Formula	Space group	Method	Average volume per atom [Å3/atom]
WHfTe4	P3m1	optB86b-vdW	27.5